DFT results

We ran transition-state theory on rev-vdW-DF2//r2SCAN+rVV10 on the reaction O-H* + SiMe2(NMe2)2 → O-SiMe2(NMe2)* + HNMe2 (SiMe2(NMe2)2 = bis(dimethylamino)dimethylsilane) on SiOCH, modeled as methylated amorphous SiO<sub>2</sub> with 2.8 Si-CH<sub>3</sub> and 1.4 OH per nm² (1.45 nm² periodic slab, gas held at 10 Pa) (remark: this method missed its lab check on sticking probabilities; one patch of a glass that a learned potential made; the slab may have a lower form) and found that its log₁₀ of the net reaction rate per surface site (s⁻¹) at 150 °C, side reactions ignored is -1.3, its log₁₀ of the net reaction rate per surface site (s⁻¹) at 250 °C, side reactions ignored is -1.6, its log₁₀ of the net reaction rate per surface site (s⁻¹) at 350 °C, side reactions ignored is -1.9 and its log₁₀ of the net reaction rate per surface site (s⁻¹) at 450 °C, side reactions ignored is -2.0.

When an In atom (bonded to O and 2 C) of gaseous isopropoxodimethylindium (InMe2(OiPr)) (gas phase, single molecule) is calculated with r2SCAN ΔSCF on r2SCAN+rVV10 geometries (remark: its lab check passed, but lacked some of these elements; its calibration, in a metal, may not carry over), the In 3d5/2 core ionization energy (vacuum-level reference, calibrated using one measured peak) is 450.71 eV.

We ran hybrid DFT (HSE06) on a Sn–O defect pair (Sn<sub>Ga</sub>–O<sub>i</sub>) in Ga1 In1 O4 Zn1 (P2/m) (ordered cation arrangement, most stable geometry at each charge q) (remark: not checked against measurements) and found that its relaxation volume ΔV<sub>rel</sub> of the -1 charge state, Fermi energy at the valence band edge is 18.0 Å³, its relaxation volume in charge state -1 with the Fermi level at the conduction band minimum is 14.3 Å³, its dE_f/dε_∥ ((001) biaxial strain, tension positive, charge state -1, E<sub>F</sub> = E<sub>VBM</sub>) is -281 meV/% and its dE_f/dε (uniaxial stress ∥ [100], tensile ε > 0, q = -1, E<sub>F</sub> = E<sub>VBM</sub>) is -81 meV/%.

When a N interstitial defect (N<sub>i</sub>) in beta-SiC (charge 0, 1 unpaired e⁻, defect conc. 1E20/cm³, temp. 300 K, BTE-RTA) is calculated with r2SCAN + T-matrix and Boltzmann transport (remark: this method missed its lab check; leaves out scattering by the defect's spin or reorientation; may not be converged in the phonon mesh), the cut-off frequency below which phonon modes account for 50% of the lattice heat conduction is 2.3 THz and the mean free path below which phonons carry 50% of the heat is 2300 nm.

We ran DD-r2SCAN on substitutional Mn on the Mg site (Mn<sub>Mg</sub>) in Mg1 O1 (Fm-3m) (most stable configuration of each charge state) (remark: the supercell may bias an open shell's anisotropy; not checked against measurements) and found that its lower bound over defect orientations of the formation energy change per unit tensile biaxial strain in the (001) plane, charge +1, Fermi level at VBM is -41 meV/%, its (dE_f/dε_∥)_max over orientations, (001) biaxial strain, tension positive, q = +1, E<sub>F</sub> = E<sub>VBM</sub> is 52 meV/%, its strain sensitivity of the defect formation energy under [110] uniaxial tensile stress, signed minimum over orientations (q = +1, Fermi level at VBM) is -19 meV/% and its maximum strain derivative of the defect formation energy over orientations, uniaxial tension along [110], charge state +1, Fermi level at the VBM is 24 meV/%.

When H_i in a-In-Ga-O (In:Ga = 3:1) (q = -1, d(H–In) = 1.82 Å, 1.91 Å, d<sub>min</sub>(H···O) = 2.29 Å) is calculated with DFT (r2SCAN) (remark: a learned potential made the glass; this method's wavenumbers just missed their lab check), the highest hydrogen mode frequency, harmonic is 1590 cm^-1 and the Q<sub>B</sub>(H) is -0.40 e.

When an In atom (bonded to 6 O at 2.07 to 2.33 Å) in amorphous In-Ga-Zn oxide (In:Ga:Zn = 2:1:1) (defect-free, quenched sample 2) is calculated with r2SCAN with semicore states (remark: such values missed their lab check, which had only other elements; a learned potential made the glass), the ¹¹⁵In quadrupole coupling C_Q (eQV_zz/h) is 211 MHz.

We ran transition-state theory on optB88-vdW//r2SCAN+rVV10 on the reaction N-[C6H12BO2]* + MoCl5 → N-MoCl4* + [C6H12BO2]Cl at a full inhibitor layer of pinacolborane (bound by HBpin + H* → BC6H12O2* + H2; 1.7 per nm²) on amorphous Si3N4 with 4.3 NH2 and 4.3 NH per nm² (1.16 nm² cell, gas at 10 Pa) (remark: not checked against measurements; its edge-sharing tetrahedra may be unusually reactive; one patch of a glass that a learned potential made; the slab has a lower form; with estimated vibrations) and found that its log₁₀ of the net reaction rate per surface site (s⁻¹) at 250 °C, side reactions ignored is -11.7, its log₁₀ of the net reaction rate per surface site (s⁻¹) at 400 °C, side reactions ignored is -9.3 and its log₁₀ of the net reaction rate per surface site (s⁻¹) at 550 °C, side reactions ignored is -7.8.

We ran ωB97M-V/SMD//B3LYP-D4 on the aqueous cleavage of the Si-O bond of Si(OH)3-OPO(OH)2 (a cluster model of phosphosilicate glass) by HF with H3O⁺ (3 more waters included explicitly, 1 mol dm⁻³ etchant with its components already associated, proceeds associatively) (remark: this method missed its lab check) and found that its electronic energy of the post-reactive complex measured from the reactants at infinite separation is -102.0 kJ mol⁻¹.

When the reaction 1/2 O2(g) → O(surface) on Si0.5Ge0.5(100)-(2×1), with one Cl on each dimer atom, after adsorbing 13.1 O per nm² (1.23 nm² cell) is calculated with HSE06//r2SCAN+rVV10 (remark: r2SCAN+rVV10 missed its lab check on metals; a rebuilt layer, which a real surface needn't reach; one random arrangement of the alloy), the mean energy change of the reaction on going from zero to this coverage is -3.68 eV and the incremental reaction energy, averaged from 6.5 per nm² up to this coverage is -3.70 eV.

When an In atom (bonded to 6 O; 3.63 Å from the defect) at an O vacancy holding two H (charge +2; as one H on metal and a hydroxyl; the missing O was bonded to 1 In and 2 Zn; nearest metals Zn at 1.9 Å, In at 2.2 Å, Zn at 2.4 Å, In at 3.1 Å and Zn at 3.6 Å) in amorphous In-Ga-Zn oxide (In:Ga:Zn = 2:1:3) is calculated with DFT (r2SCAN) (remark: not checked against measurements; a learned potential made the glass; without the cell's charged background, about 0.2 eV higher per unit of positive charge; with the core hole its sign may differ), the initial-state ΔBE(In 1s) vs. the In mean in the defect-free film is 0.06 eV and the defect-induced initial-state shift in the In 1s binding energy of the same atom is 0.16 eV.

We ran transition-state theory on rev-vdW-DF2//r2SCAN+rVV10 on the reaction Hf(NEtMe)4 → HfC12H32N4(H)* (in which the surface's O-H bond parts, with what it took from the surface in brackets; Hf(NEtMe)4 = tetrakis(ethylmethylamido)hafnium) at a full inhibitor layer of trimethoxy(propyl)silane (bound by Si(nPr)(OMe)3 + H* → SiC5H13O2* + CH4O; 2.5 per nm²) on OH-terminated amorphous HfO<sub>2</sub> (6.7 OH nm⁻²) (1.19 nm² periodic slab, gas held at 10 Pa) (remark: not checked against measurements; an unconfirmed saddle; one patch of a glass that a learned potential made; with estimated vibrations) and found that its Arrhenius activation energy for reaction from the adsorbed state (250 °C) is 2.15 eV, its log10 k<sub>fwd</sub> (k<sub>fwd</sub> in s⁻¹, adsorbed reactant) at 250 °C is -11.3 and its log10(forward TOF / s⁻¹) at 250 °C, without the back reaction is -22.2.

We ran rev-vdW-DF2 on Ga replacing B next to a vacant N site in a free-standing h-BN monolayer (remark: the conduction band edge is a weakly bound state; such values missed their lab check) and found that its charge-state transition level (+/0) under the CBM is 3.27 eV and its charge-state transition level (0/-) under the CBM is 1.10 eV.

When CH<sub>3</sub>CCH<sub>3</sub>* on γ-TiAl(110) with Al termination is calculated with rev-vdW-DF2, the nearest surface Al distance from adsorbate C is 2.03 angstrom, the d<sub>max</sub>(C-H) within the adsorbate is 1.11 angstrom and the C-C bond length of the adsorbed species is 1.54 angstrom.

When the aqueous [TiBr(OH)<sub>3</sub>(H<sub>2</sub>O)<sub>2</sub>] complex (singlet with a distorted octahedral ligand arrangement) is calculated with B3LYP-D4/C-PCM with no outer waters, the highest ν<sub>harm</sub> is 3813 cm^-1.

We ran DFT (r2SCAN) on a Ge dangling bond with two Ge and one Si back-bond near the SiO<sub>2</sub>/Si<sub>0.25</sub>Ge<sub>0.75</sub>(001) interface, the Si<sub>0.25</sub>Ge<sub>0.75</sub> relaxed (0.5 Å into the Si0.25Ge0.75 from interface 2, total charge +1, reaction: Ge-H + H in a bond of the channel → bare Ge + H2) (remark: one path at one site in one model; the same calculation in HSE06 missed its lab check) and found that its initial-state energy relative to an isolated neutral dangling bond, gas-phase H<sub>2</sub> and a hole at the valence-band maximum of Si<sub>0.25</sub>Ge<sub>0.75</sub> is -0.02 eV, its E<sub>saddle</sub> w.r.t. isolated dangling bond (q = 0) + H<sub>2</sub>(g) + hole at the Si<sub>0.25</sub>Ge<sub>0.75</sub> VB edge is 1.30 eV and its energy of the final configuration relative to an isolated uncharged dangling bond, H<sub>2</sub> in vacuum and a hole at the valence-band maximum of Si<sub>0.25</sub>Ge<sub>0.75</sub> is 0.72 eV.

We ran r2SCAN+rVV10//rev-vdW-DF2 on the reaction acac* + HCOOH* → Hacac* + HCOO* on Mo(111) (Hacac: acetylacetone (enol), acac: acetylacetonate) (remark: the same calculation in rev-vdW-DF2 missed its lab check) and found that its barrier height from the separately adsorbed reactants is 0.78 eV.

We ran r2SCAN+rVV10 on the etch step *NH + HBr(g) → Br (on 1 Ga) + *NH-H (HBr splitting its H-Br bond; once the site has reacted with 1 HBr) on bare GaN(10-10) slab (supercell cross-section 0.99 nm²) and found that its newly formed N–H bond distance in the product state is 1.03 angstrom.

When antifluorite Rh<sub>2</sub>P (geometry optimized at the r²SCAN level) is calculated with hybrid DFT (HSE06), the average Fermi velocity is 10.8 ×10⁵ m/s.

When an O atom (bonded to 3 In; 3.06 Å from the defect) at an O vacancy holding one H (charge +1; as H on metal; the missing O was bonded to 2 In, 1 Ga and 1 Zn; nearest metals In at 2.1 Å, Zn at 2.2 Å, In at 2.2 Å, Ga at 2.4 Å and In at 3.6 Å) in amorphous 10:1:1 indium-gallium-zinc oxide is calculated with HSE06 on r2SCAN geometries (remark: such values missed their lab check; a learned potential made the glass), the ¹⁷O quadrupole coupling constant (C_Q) is 4.26 MHz.

We ran TASK on r2SCAN+rVV10 geometries on a short-circuited Pt(001)/BaTiO<sub>3</sub>(001)/Pt(001) capacitor with a tetragonal P4mm film (17-cation-layer film, TiO<sub>2</sub> termination, biaxial epitaxial strain of -2%, fcc-Pt strained to the film lattice, abrupt monodomain model) (remark: the same calculation in r2SCAN+rVV10 missed its lab check; sensitive to the k-mesh; carriers spilled into the film in r2SCAN+rVV10, so barriers and fields reflect a pinned band edge, not the interface; includes any change in the interface's bonding) and found that its ΔΦ<sub>B</sub> for electrons (P away from electrode − P toward electrode) is 0.92 eV.

We ran DFT (LDA) on ZnO (wurtzite), Na content 8.33% and Al content 8.33% of cation sites (unstressed, disorder represented by a single Zn<sub>40</sub>Na<sub>4</sub>Al<sub>4</sub>O<sub>48</sub> quasirandom cell) (remark: not checked against measurements) and found that its kt² is 9.3 %.

When the reaction P-O + H2O → P-OH + H-O of one molecule with one P-O bond in amorphous phosphosilicate with a 1:8 phosphorus-to-silicon atom ratio (represented by Si<sub>32</sub>P<sub>4</sub>O<sub>74</sub>) (local environment of one typical 1.57 Å bond: 4 O around the attacked P, 1 P and 1 Si around the departing O, with a 132° bond angle at the latter) is calculated with r2SCAN on r2SCAN+rVV10 geometries (remark: barely checked against measurements; the glass is a bond-switching model; probably about 0.2 eV too low, to judge by coupled cluster on molecules; the highest of 2 saddles; the H passes by way of another atom; a higher saddle may lie on the way), the energy of the activated complex relative to the free gas and the bare glass is 1.67 eV and the energy barrier relative to the most stable pre-reaction complex at the bond is 2.15 eV.

When an unsupported (100) thin film of β-phase (C2/m) Ga<sub>2</sub>O<sub>3</sub> with a thickness of 6 cation layers (indexed using lattice parameters 12.2, 3.0 and 5.8 Å, 2×1 simulation cell, 1 H<sub>2</sub>O per 35 Å² added to each of the two surfaces) is calculated with one-shot HSE06 on r2SCAN+rVV10 orbitals and geometries (remark: this method missed its lab check; sensitive to the arrangement of H; the k-mesh can miss a band edge), the ionization energy (IE) from the bulk VBM to the mean vacuum level of the two faces is 7.39 eV.